Compound  Space group  Theory  Result
RbBe2PuF8  R32  r2SCAN  size of the spin moment per plutonium atom with spin-orbit interaction included 4.25 μ_B; total spin mag. moment incl. SO coupling 4.86 μB per formula unit
Ca2Pd3InGa4  #115  r2SCAN  intraband plasma frequency 5.21 eV; √⟨v_F²⟩ 6.70 ×10⁵ m/s; ρ0 × λ 12.4 ×10⁻¹⁶ Ω m²; ħω_p,min 3.39 eV; maximum plasma energy ħω_p 5.92 eV; ρ0λ along the best axis 9.66 ×10⁻¹⁶ Ω m²
layered perovskite La2Ag2Ti3O10  -  r2SCAN  in-plane (ab) hole effective mass 2.4 m₀; mh* (∥ c) 16 m₀
K2Sn(SH)6  R-3  HSE06  calculated Eg (direct) 3.21 eV; calculated band gap with SOC 3.13 eV; calculated lowest direct energy gap with spin–orbit effects 3.20 eV
KAg(SO4)2  #2  r2SCAN  distance to the convex hull 23 meV/atom; cohesive energy 4.01 eV atom⁻¹; ρ 3.31 g/cc
Li4CrO5  C2/c  r2SCAN shifted to the HSE06 gap  long-wavelength refractive index 2.21; ε∞ 4.91; n at 589 nm 2.46; long-wavelength birefringence 0.296; birefringence (λ = 589 nm) 0.411; photon energy at which the direct absorption coefficient reaches 1 μm⁻¹ 2.67 eV
Sr3PdAs2  #62  r2SCAN  r²SCAN energy gap without spin-orbit interaction 0.32 eV
Zr2Si (dizirconium silicide)  #139  r2SCAN  Vzz(Si) -0.91 ×10²¹ V/m²; quadrupole asymmetry parameter for silicon 0.00
C10H8I4N2Pd  #14  r2SCAN+rVV10  distance to the convex hull 292 meV/atom; cohesive energy 4.61 eV atom⁻¹; ρ 3.00 g/cc; spin-orbit-corrected formation energy per atom 0.022 eV atom⁻¹
C6H10BaNiO11  Cc  r2SCAN+U+rVV10  5p orbital population per Ba atom (occupied states) 6.0; barium 5p band centre (filled states only, valence band top at zero) -10.34 eV; 3d orbital population per Ni atom (occupied states) 8.2; nickel 3d band centre (filled states only, valence band top at zero) -2.03 eV; 1s orbital population per H atom (occupied states) 0.5; hydrogen 1s band centre (filled states only, valence band top at zero) -5.98 eV
Na6ZnSn2  #12  r2SCAN  stiffness matrix element C44 6.4 GPa; stiffness matrix element C55 9.4 GPa; stiffness matrix element C66 14.9 GPa; stiffness matrix element C15 1.8 GPa; stiffness matrix element C25 -4.3 GPa; stiffness matrix element C35 7.7 GPa
Rh6CuGa5  #65  r2SCAN  CIELAB lightness L* 76; colour parameter a* 0.00; b* 0.00; CIELAB chroma C* 0.00